{"compound": "amorphous phase of Hf₂Si₂O₅N₂", "system": "reaction Si-O + H2O → Si-OH + H-O of one molecule with one Si-O bond, at one 1.62 Å bond picked for a low transition state and for a low product, with the attacked Si bonded to 3 O and 1 N, and the leaving O to 2 Si at an angle of 132° to the bond", "method": "PBE0-D3(BJ) on r²SCAN+rVV10 geometries", "remark": "a learned potential made the glass", "calculated Eg (Γ point, unreacted cell without the molecule) [eV]": 4.85, "calculated HOMO–LUMO gap of the reactant-complex cell at Γ [eV]": 5.13, "calculated supercell bandgap at the Γ point in the transition state [eV]": 5.14, "calculated zone-center band gap of the reacted supercell [eV]": 5.18}
{"compound": "amorphous phase of Si₄O₅N₂", "system": "reaction Si-O + H2O → Si-OH + H-O of one molecule with one Si-O bond, at one 1.62 Å bond picked as typical, with the attacked Si bonded to 3 O and 1 N, and the leaving O to 2 Si at an angle of 124° to the bond", "method": "r²SCAN+rVV10", "remark": "a learned potential made the glass; the attacked bond doesn't fully break; a higher saddle may lie on the way", "calculated supercell bandgap at the Γ point in the transition state [eV]": 4.69}
{"compound": "amorphous Si₃₆N₂₂C₂₈H₅₄ (SiCN:H, [H] = 39 at.%)", "system": "reaction Si-CH3 + HBr → Si-Br + CH4 of one molecule with one Si-CH3 bond, at one 1.86 Å bond picked as typical, with the attacked Si bonded to 2 N and 2 C, and the leaving C to 3 H and 1 Si at angles of 110°, 111° and 112° to the bond", "method": "PBE0-D3(BJ) on r²SCAN+rVV10 geometries", "remark": "the glass is a bond-switching model", "calculated Eg (Γ point, unreacted cell without the molecule) [eV]": 5.39, "calculated HOMO–LUMO gap of the reactant-complex cell at Γ [eV]": 5.40, "calculated supercell bandgap at the Γ point in the transition state [eV]": 3.63, "calculated zone-center band gap of the reacted supercell [eV]": 5.46}
{"compound": "amorphous LaAlO3", "system": "reaction La-O + HF → La-F + H-O of one molecule with one La-O bond, at one 2.53 Å bond picked for a low transition state, with the attacked La bonded to 6 O, and the leaving O to 1 Al and 3 La at angles of 96°, 98° and 174° to the bond", "method": "PBE0-D3(BJ) on r²SCAN+rVV10 geometries", "remark": "a learned potential made the glass; the molecule falls apart with no barrier; the attacked bond doesn't fully break", "calculated zone-center band gap of the reacted supercell [eV]": 6.11}
{"compound": "amorphous phase of Si₃N₄", "system": "reaction Si-N + NH3 → Si-NH2 + H-N of one molecule with one Si-N bond, at one 1.74 Å bond picked as typical, with the attacked Si bonded to 4 N, and the leaving N to 3 Si at angles of 118° and 124° to the bond", "method": "PBE0-D3(BJ) on r²SCAN+rVV10 geometries", "remark": "a learned potential made the glass", "calculated Eg (Γ point, unreacted cell without the molecule) [eV]": 5.17, "calculated HOMO–LUMO gap of the reactant-complex cell at Γ [eV]": 5.08}
{"compound": "fluorosilicate glass (SiOF) with 7% F (modelled as Si36F8O68)", "system": "reaction Si-F + NH3 → Si-NH2 + HF of one molecule with one Si-F bond, at one 1.58 Å bond picked for a low transition state, with the attacked Si bonded to F at 1.58, O at 1.60, O at 1.61 and O at 1.62 Å, and the leaving F to Si at 1.58 Å, the 1st of 2 such", "method": "PBE0-D3(BJ) on r²SCAN+rVV10 geometries", "remark": "the glass is a bond-switching model", "calculated Eg (Γ point, unreacted cell without the molecule) [eV]": 8.47, "calculated HOMO–LUMO gap of the reactant-complex cell at Γ [eV]": 8.09, "calculated zone-center band gap of the reacted supercell [eV]": 6.82}
{"compound": "amorphous phase of Al₂O₃", "system": "reaction Al-O + HCl → Al-Cl + H-O of one molecule with one Al-O bond, at one 1.79 Å bond picked as typical, with the attacked Al bonded to 4 O, and the leaving O to 3 Al at angles of 125° and 134° to the bond", "method": "PBE0-D3(BJ) on r²SCAN+rVV10 geometries", "remark": "a learned potential made the glass", "calculated Eg (Γ point, unreacted cell without the molecule) [eV]": 6.29}
{"compound": "BPSG oxide with atomic ratios B/Si = 3/14 and P/Si = 2/14 (simulation cell Si₂₈B₆P₄O₇₅)", "system": "reaction B-O + HCl → B-Cl + H-O of one molecule with one B-O bond, at one 1.35 Å bond picked as typical, with the attacked B bonded to 3 O, and the leaving O to 1 B and 1 Si at an angle of 142° to the bond", "method": "r²SCAN+rVV10", "remark": "the glass is a bond-switching model", "calculated Eg (Γ point, unreacted cell without the molecule) [eV]": 5.78, "calculated HOMO–LUMO gap of the reactant-complex cell at Γ [eV]": 5.72, "calculated zone-center band gap of the reacted supercell [eV]": 5.64}
{"compound": "Si₄₄N₆₂H₂₆ model of a-SiN:H with 20% hydrogen content", "system": "reaction Si-N + H2S → Si-SH + H-N of one molecule with one Si-N bond, at one 1.75 Å bond picked as typical, with the attacked Si bonded to 4 N, and the leaving N to 3 Si at angles of 112° and 124° to the bond", "method": "PBE0-D3(BJ) on r²SCAN+rVV10 geometries", "remark": "the glass is a bond-switching model", "calculated Eg (Γ point, unreacted cell without the molecule) [eV]": 5.71, "calculated HOMO–LUMO gap of the reactant-complex cell at Γ [eV]": 5.70}
{"compound": "amorphous phase of InGaZnO₄", "system": "reaction Zn-O + HF → Zn-F + H-O of one molecule with one Zn-O bond, at one 2.05 Å bond picked for a low transition state, with the attacked Zn bonded to 4 O, and the leaving O to 2 Ga and 2 Zn at angles of 99°, 113° and 126° to the bond", "method": "PBE0-D3(BJ) on r²SCAN+rVV10 geometries", "remark": "a learned potential made the glass; the molecule falls apart with no barrier", "calculated zone-center band gap of the reacted supercell [eV]": 3.33}
{"compound": "a-SiO₂ with OH:Si = 1:6 (Si₃₆O₇₅H₆ cell)", "system": "reaction Si-OH + HF → Si-F + H2O of one molecule with one Si-OH bond, at one 1.6 Å bond picked for a low product, with the attacked Si bonded to 4 O, and the leaving O to 1 H and 1 Si at an angle of 118° to the bond", "method": "PBE0-D3(BJ) on r²SCAN+rVV10 geometries", "remark": "the glass is a bond-switching model", "calculated Eg (Γ point, unreacted cell without the molecule) [eV]": 8.08, "calculated HOMO–LUMO gap of the reactant-complex cell at Γ [eV]": 8.00, "calculated zone-center band gap of the reacted supercell [eV]": 8.12}
{"compound": "amorphous SiC:H with a hydrogen content of 42 at.% (simulation cell Si₄₀C₄₄H₆₀)", "system": "reaction Si-CH3 + H2 → Si-H + CH4 of one molecule with one Si-CH3 bond, at one 1.86 Å bond picked as typical, with the attacked Si bonded to 4 C, and the leaving C to 3 H and 1 Si at angles of 107°, 113° and 114° to the bond", "method": "r²SCAN+rVV10", "remark": "the glass is a bond-switching model", "calculated Eg (Γ point, unreacted cell without the molecule) [eV]": 2.84, "calculated HOMO–LUMO gap of the reactant-complex cell at Γ [eV]": 2.84, "calculated supercell bandgap at the Γ point in the transition state [eV]": 2.85, "calculated zone-center band gap of the reacted supercell [eV]": 2.84}